DFT results

| Compound | Case | Theory | Remark | Log10 of the uptake rate on Ru(0001) over that on HfO2 (150 °C) | Log10 of the uptake rate on Ru(0001) over that on HfO2 (250 °C) | Log10 of the uptake rate on Ru(0001) over that on HfO2 (350 °C) |
|---|---|---|---|---|---|---|
| bare Ru(0001) vs. a-HfO2 (6.7 OH/nm²) | initial uptake of (cyclopentadienyl)tris(dimethylamido)hafnium after the inhibitor trimethylamine (100 Pa; a full layer wherever it stays), p_precursor = 10 Pa | transition-state theory on optB88-vdW//r2SCAN+rVV10 (no better than guessing on published processes) | r2SCAN+rVV10 missed its lab check on sticking probabilities; first steps on ideal surfaces, not a film's selectivity; one patch of a glass that a learned potential made; this approach missed its lab check on selectivity; uptake on Ru(0001) may be too high | -15.4 | -14.6 | -13.9 |